Computed values

According to LAK on r²SCAN geometries, a Ga atom (bonded to 4 O at 1.82 to 1.85 Å) in amorphous indium gallium zinc oxide with an atomic ratio of In:Ga:Zn = 1:2:1 (defect-free, quenched sample 8) (remark: such values missed their lab check; a learned potential made the glass) has a ⁷¹Ga quadrupole coupling constant (C_Q) of 13.5 MHz.

At the DFT-r2SCAN level, a Ga atom (bonded to 5 O; 2.87 Å from the defect) at interstitial H (charge -1; as H on metal; nearest metals Ga at 1.6 Å, Ga at 2.0 Å, Ga at 2.7 Å, Ga at 2.9 Å and Ga at 2.9 Å) in amorphous Ga2O3 (remark: such values missed their lab check; a learned potential made the glass; usually not the lowest form at this charge) shows a ⁷¹Ga quadrupole coupling constant (C_Q) of 16.6 MHz and an asymmetry parameter of the nuclear quadrupole interaction of 0.72.

At the DFT-r2SCAN level, a Ga atom (bonded to 4 O; 3.13 Å from the defect) at an O vacancy (charge 0; the missing O was bonded to 3 Ga; nearest metals Ga at 1.4 Å, Ga at 1.7 Å, Ga at 2.1 Å, Ga at 3.1 Å and Ga at 3.6 Å) in amorphous In-Ga mixed oxide with a molar In-to-Ga ratio of 1:5 (remark: such values missed their lab check; a learned potential made the glass) shows a ⁷¹Ga quadrupole coupling constant (C_Q) of -15.8 MHz and an asymmetry parameter of the nuclear quadrupole interaction of 0.09.

According to DFT-r2SCAN, a Ga atom (bonded to 4 O; 3.52 Å from the defect) at an O vacancy (charge 0; the missing O was bonded to 2 Ga and 1 Zn; nearest metals Ga at 1.4 Å, Zn at 1.8 Å, Ga at 2.0 Å, Zn at 3.1 Å and Zn at 3.2 Å) in amorphous Ga-Zn oxide (Ga:Zn = 1:1) (remark: such values missed their lab check; a learned potential made the glass; the sign means little, as η is near 1) has a ⁷¹Ga quadrupole coupling constant (C_Q) of 16.5 MHz and an asymmetry parameter of the nuclear quadrupole interaction of 0.98.

At the LAK on r²SCAN geometries level, a Ga atom (bonded to 4 O; 3.58 Å from the defect) at an O vacancy holding one H (charge -1; as H on metal; the missing O was bonded to 4 Zn; nearest metals Zn at 1.6 Å, Zn at 1.8 Å, Zn at 1.8 Å, Zn at 2.3 Å and Zn at 3.1 Å) in amorphous indium gallium zinc oxide with an atomic ratio of In:Ga:Zn = 1:3:6 (remark: such values missed their lab check; a learned potential made the glass; metals trap two of the electrons, and in HSE06 such forms are almost never as stable as charge +1) shows a ⁷¹Ga quadrupole coupling constant (C_Q) of 16.3 MHz.

At the LAK on r²SCAN geometries level, a Ga atom (bonded to 5 O at 1.84 to 2.11 Å) in amorphous In-Ga mixed oxide with a molar In-to-Ga ratio of 1:2 (defect-free, quenched sample 7) (remark: such values missed their lab check; a learned potential made the glass) shows a ⁷¹Ga quadrupole coupling constant (C_Q) of 15.3 MHz.

According to HSE06 on r²SCAN geometries, a Ga atom (bonded to 5 O; 3.98 Å from the defect) at an O vacancy holding one H (charge +1; as H on metal; the missing O was bonded to 1 In, 1 Ga and 1 Zn; nearest metals Ga at 1.9 Å, In at 2.1 Å, Zn at 2.2 Å, Ga at 3.5 Å and Zn at 3.6 Å) in amorphous indium gallium zinc oxide with an atomic ratio of In:Ga:Zn = 1:4:1 (remark: such values missed their lab check; a learned potential made the glass; the sign means little, as η is near 1) has a ⁷¹Ga quadrupole coupling constant (C_Q) of -19.2 MHz.

According to DFT-r2SCAN, a Ga atom (with a share of the trapped electrons; neighbours O at 1.90, 2.00 and 2.06 Å; H at 1.79 Å; nearest metal In at 2.75 Å; 1.5 Å from the defect) at an O vacancy holding one H (charge -1; as H on metal; the missing O was bonded to 2 In and 1 Ga; nearest metals Ga at 1.5 Å, In at 2.0 Å, In at 2.6 Å, In at 3.2 Å and Ga at 3.2 Å) in amorphous In-Ga oxide (In:Ga = 2:1) (remark: such values missed their lab check; a learned potential made the glass; it may ionize in a larger cell; metals trap two of the electrons, and in HSE06 such forms are almost never as stable as charge +1) has a ⁷¹Ga quadrupole coupling constant (C_Q) of -12.4 MHz and an asymmetry parameter of the nuclear quadrupole interaction of 0.49.